| compound | symmetry | case | theory | remark | calculated band gap [eV] |
|---|---|---|---|---|---|
| ordered RuGe0.75Si0.25 | R3, No. 146 | -1.5% biaxial strain parallel to (0001) | DFT-PBEsol | doubtful: the gap is so narrow that the bands may be crossed or inverted | 0.13 |